Calculations on a Zn atom (bonded to 4 O; 3.45 Å from the defect) at an O vacancy (charge 0; the missing O was bonded to 2 In and 1 Ga; nearest metals In at 1.3 Å, In at 1.8 Å, Ga at 2.9 Å, Zn at 3.3 Å and Zn at 3.5 Å) in amorphous oxide with a metal composition of In:Ga:Zn = 1:3:2 with r2SCAN (remark: not checked against measurements; a learned potential made the glass; with the core hole its sign may differ) yield an initial-state Zn 1s binding-energy shift (relative to its element's mean in the defect-free film) of -0.18 eV and an initial-state Zn 1s binding-energy shift (relative to the same atom without the defect) of 0.06 eV.

With r2SCAN, we obtain for a Zn atom (bonded to 4 O; 3.71 Å from the defect) at interstitial H (charge -1; as H on metal; nearest metals Zn at 1.7 Å, Zn at 1.8 Å, Zn at 2.2 Å, Zn at 2.7 Å and Zn at 2.7 Å) in amorphous In-Zn oxide (In:Zn = 1:5) (remark: not checked against measurements; a learned potential made the glass; usually not the lowest form at this charge; without the cell's charged background, about 0.2 eV higher per unit of positive charge; with the core hole its sign may differ) an initial-state Zn 1s binding-energy shift (relative to its element's mean in the defect-free film) of 0.21 eV and an initial-state Zn 1s binding-energy shift (relative to the same atom without the defect) of -0.10 eV.

With r2SCAN, we obtain for a Zn atom (bonded to 4 O; 2.62 Å from the defect) at interstitial H (charge +1; as a hydroxyl; nearest metals Zn at 2.5 Å, Zn at 2.6 Å, Zn at 2.6 Å, In at 2.6 Å and In at 2.8 Å) in amorphous In-Zn-O with In:Zn = 1:1 (remark: not checked against measurements; a learned potential made the glass; without the cell's charged background, about 0.2 eV higher per unit of positive charge; with the core hole its sign may differ) an initial-state Zn 1s binding-energy shift (relative to its element's mean in the defect-free film) of -0.09 eV and an initial-state Zn 1s binding-energy shift (relative to the same atom without the defect) of 0.26 eV.

Calculations on a Zn atom (bonded to 5 O; to 4 O without the defect; 2.57 Å from the defect) at an O vacancy holding one H (charge -1; as H on metal; the missing O was bonded to 2 Ga; nearest metals Ga at 1.9 Å, Ga at 2.3 Å, Zn at 2.6 Å, Ga at 2.9 Å and Zn at 3.0 Å) in amorphous oxide with a metal composition of In:Ga:Zn = 1:4:1 with r2SCAN (remark: not checked against measurements; a learned potential made the glass; metals trap two of the electrons, and in HSE06 such forms are almost never as stable as charge +1; without the cell's charged background, about 0.2 eV higher per unit of positive charge; with the core hole its sign may differ) yield an initial-state Zn 1s binding-energy shift (relative to its element's mean in the defect-free film) of -0.13 eV and an initial-state Zn 1s binding-energy shift (relative to the same atom without the defect) of -0.41 eV.

Calculations on a Zn atom (bonded to 4 O; 3.33 Å from the defect) at interstitial H (charge -1; as a hydroxyl; nearest metals Zn at 2.4 Å, Ga at 2.4 Å, Zn at 2.4 Å, Zn at 2.6 Å and Ga at 3.2 Å) in amorphous Ga-Zn oxide (Ga:Zn = 1:1) with r2SCAN (remark: not checked against measurements; a learned potential made the glass; metals trap two of the electrons; includes a lasting rearrangement of the glass; without the cell's charged background, about 0.2 eV higher per unit of positive charge; with the core hole its sign may differ) yield an initial-state Zn 1s binding-energy shift (relative to its element's mean in the defect-free film) of 0.28 eV and an initial-state Zn 1s binding-energy shift (relative to the same atom without the defect) of -0.20 eV.

With r2SCAN, we obtain for a Zn atom (bonded to 3 O and 1 H; to 4 O without the defect; 1.99 Å from the defect) at an O vacancy holding two H (charge 0; as two H on metals; the missing O was bonded to 1 Ga and 3 Zn; nearest metals Ga at 1.7 Å, Zn at 2.2 Å, Zn at 2.4 Å, Zn at 2.5 Å and Zn at 3.3 Å) in amorphous Ga-Zn-O with Ga:Zn = 1:2 (remark: not checked against measurements; a learned potential made the glass; includes a lasting rearrangement of the glass; with the core hole its sign may differ) an initial-state Zn 1s binding-energy shift (relative to its element's mean in the defect-free film) of 0.13 eV and an initial-state Zn 1s binding-energy shift (relative to the same atom without the defect) of 0.70 eV.

With r2SCAN, we obtain for a Zn atom (bonded to 4 O; 2.62 Å from the defect) at interstitial H (charge +1; as a hydroxyl; nearest metals In at 2.6 Å, Zn at 2.6 Å, In at 2.7 Å, In at 2.7 Å and In at 3.0 Å) in amorphous In-Zn-O with In:Zn = 2:1 (remark: not checked against measurements; a learned potential made the glass; includes a lasting rearrangement of the glass; without the cell's charged background, about 0.2 eV higher per unit of positive charge; with the core hole its sign may differ) an initial-state Zn 1s binding-energy shift (relative to its element's mean in the defect-free film) of 0.63 eV and an initial-state Zn 1s binding-energy shift (relative to the same atom without the defect) of 0.12 eV.

With r2SCAN, we obtain for a Zn atom (neighbours O at 1.98, 2.02 and 2.05 Å; H at 1.63 Å; nearest metal Ga at 2.90 Å; 1.63 Å from the defect) at interstitial H (charge -1; as H on metal; nearest metals Zn at 1.6 Å, Ga at 1.8 Å, In at 3.1 Å, In at 3.3 Å and In at 3.3 Å) in amorphous oxide with a metal composition of In:Ga:Zn = 3:1:1 (remark: not checked against measurements; a learned potential made the glass; usually not the lowest form at this charge; without the cell's charged background, about 0.2 eV higher per unit of positive charge; with the core hole its sign may differ) an initial-state Zn 1s binding-energy shift (relative to its element's mean in the defect-free film) of 0.39 eV and an initial-state Zn 1s binding-energy shift (relative to the same atom without the defect) of 0.61 eV.

With r2SCAN, we obtain for a Zn atom (bonded to 4 O; 3.09 Å from the defect) at an O vacancy (charge +2; the missing O was bonded to 4 Zn; nearest metals Zn at 1.6 Å, Zn at 1.9 Å, Zn at 2.2 Å, Zn at 2.5 Å and Zn at 3.1 Å) in amorphous Ga-Zn-O with Ga:Zn = 1:5 (remark: not checked against measurements; a learned potential made the glass; includes a lasting rearrangement of the glass; without the cell's charged background, about 0.2 eV higher per unit of positive charge; with the core hole its sign may differ) an initial-state Zn 1s binding-energy shift (relative to its element's mean in the defect-free film) of 0.03 eV and an initial-state Zn 1s binding-energy shift (relative to the same atom without the defect) of -0.39 eV.

With r2SCAN, we obtain for a Zn atom (neighbours O at 1.88, 2.06 and 2.07 Å; H at 1.61 Å; nearest metal Zn at 2.76 Å; 1.61 Å from the defect) at an O vacancy holding two H (charge 0; as two H on metals; the missing O was bonded to 1 In, 1 Ga and 2 Zn; nearest metals In at 2.1 Å, Zn at 2.1 Å, Zn at 2.1 Å, Ga at 2.5 Å and Zn at 3.4 Å) in amorphous In-Ga-Zn oxide (In:Ga:Zn = 1:1:2) (remark: not checked against measurements; a learned potential made the glass; with the core hole its sign may differ) an initial-state Zn 1s binding-energy shift (relative to its element's mean in the defect-free film) of 0.67 eV and an initial-state Zn 1s binding-energy shift (relative to the same atom without the defect) of 0.48 eV.

Calculations on a Zn atom (bonded to 4 O; 3.67 Å from the defect) at an O vacancy holding one H (charge +1; as H on metal; the missing O was bonded to 4 Zn; nearest metals Zn at 1.8 Å, Zn at 1.8 Å, Zn at 2.0 Å, Zn at 2.4 Å and Zn at 3.1 Å) in amorphous In-Zn-O with In:Zn = 1:2 with r2SCAN (remark: not checked against measurements; a learned potential made the glass; without the cell's charged background, about 0.2 eV higher per unit of positive charge; with the core hole its sign may differ) yield an initial-state Zn 1s binding-energy shift (relative to its element's mean in the defect-free film) of 0.08 eV and an initial-state Zn 1s binding-energy shift (relative to the same atom without the defect) of 0.05 eV.

With r2SCAN, we obtain for a Zn atom (bonded to 5 O; 3.92 Å from the defect) at interstitial H (charge +1; as a hydroxyl; nearest metals Zn at 2.4 Å, Zn at 2.4 Å, In at 2.6 Å, Ga at 2.7 Å and In at 2.9 Å) in amorphous oxide with a metal composition of In:Ga:Zn = 5:1:6 (remark: not checked against measurements; a learned potential made the glass; without the cell's charged background, about 0.2 eV higher per unit of positive charge; with the core hole its sign may differ) an initial-state Zn 1s binding-energy shift (relative to its element's mean in the defect-free film) of 0.02 eV and an initial-state Zn 1s binding-energy shift (relative to the same atom without the defect) of -0.01 eV.